Simulation summary

When Rh6FeIr in P-3m1 is calculated with BEEF-vdW (remark: doubtful: it includes the strain energy of another functional's geometry), the formation enthalpy is -0.02 eV/atom.

We ran r2SCAN on rhombohedral BiFeO3 in R3c (+1% biaxial strain in the (11-20) plane) and found that its m_e* is 4.21 m_0.

We ran PBEsol on Ga2Al2NSb3 in Cm and found that its V/N is 22.9 Å³/atom.

When In2Mg2O5 in P-3m1 is calculated with rev-vdW-DF2, the m_e* is 0.26 m_0.

When CdMnO3 in I4/mcm (with the lattice vectors of CdTiO3) is calculated with HSE06, the largest atomic spin magnetic moment is 3.076 μ_B.

When CaCrRh2 in P4/mmm is calculated with PBEsol+SOC, the net magnetic moment μ is 0.52 Bohr magnetons per atom.

When ScV2Ga4 in I4/mmm is calculated with r²SCAN+rVV10, the formation enthalpy is -0.50 eV/atom.

We ran rVV10 on C10H14O4Pt in P-1 (under biaxial strain of +1% in the (001) plane) and found that its strain energy is 0.140 meV per atom and its average in-plane stress (tensile positive) is 0.241 GPa.

When PdAuAg2Si6 in P2 is calculated with r2SCAN, the density of states within about 0.2 eV of the Fermi energy is 0.309 states/eV per atom.

We ran r2SCAN on Ce2Ir3PdSi4 in P-4m2 (at 2.5 gigapascals) and found that its net magnetic moment μ is 0.14 Bohr magnetons per atom.

We ran PBEsol on Co2TaSi2 in I4/mmm (-1.2% biaxial strain in the (100) plane) and found that its density of states within about 0.2 eV of the Fermi energy is 0.486 states/eV per atom, its strain energy is 4.632 meV per atom and its average in-plane stress (tensile positive) is -4.917 GPa.

We ran PBEsol on Au2CdGeS4 in Pmn21 (under biaxial strain of -0.8% in the (100) plane) (remark: doubtful) and found that its hole eff. mass (directional harmonic avg.) is 0.714 m_0.